At the r2SCAN level, decohesion at a (-111) layer of interstitial hydrogen atoms in monoclinic HfO₂ in P2₁/c, monoclinic (baddeleyite structure, axes a < b < c, β = 100°, 4.57 H per nm² or 2 per primitive cell of the plane, neutral cell, cut between atomic planes 0.67 Å apart, with O outermost on both sides) shows an energy per unit area to pull the two half-crystals rigidly apart by 2.2 Å of 2.899 J/m² and an unrelaxed cleavage energy at full separation of 3.117 J/m².
According to r2SCAN, cleavage fracture on a (111) plane decorated with Ru_Cu substitutional defects in cubic Cu in Fm-3m, cubic (18.09 Ru per nm² or 1 per primitive cell of the plane, neutral cell, cut between atomic planes 2.06 Å apart) has an unrelaxed cleavage energy at full separation of 3.663 J/m².
According to r2SCAN, cleavage on the (100) plane of CdSe in F-43m (cut between atomic planes 1.53 Å apart, with Se outermost on one side and Cd on the other) has an energy per unit area to pull the two half-crystals rigidly apart by 1.05 Å of 1.195 J/m², an energy per unit area to pull the two half-crystals rigidly apart by 1.4 Å of 1.731 J/m², an energy per unit area to pull the two half-crystals rigidly apart by 1.9 Å of 2.282 J/m², an energy per unit area to pull the two half-crystals rigidly apart by 2.6 Å of 2.650 J/m² and an energy per unit area to pull the two half-crystals rigidly apart by 3.6 Å of 2.800 J/m².
At the r2SCAN level, cleavage along the (11-20) plane of hexagonal Re in P6₃/mmc, hexagonal (cut between atomic planes 1.38 Å apart) (remark: in r2SCAN the structure is unstable, or nearly so, even before it's strained) shows an energy per unit area to pull the two half-crystals rigidly apart by 0.15 Å of 0.208 J/m², an energy per unit area to pull the two half-crystals rigidly apart by 0.3 Å of 0.688 J/m², an energy per unit area to pull the two half-crystals rigidly apart by 0.45 Å of 1.303 J/m², an energy per unit area to pull the two half-crystals rigidly apart by 0.6 Å of 1.972 J/m², an energy per unit area to pull the two half-crystals rigidly apart by 0.8 Å of 2.844 J/m² and an energy per unit area to pull the two half-crystals rigidly apart by 1.05 Å of 3.799 J/m².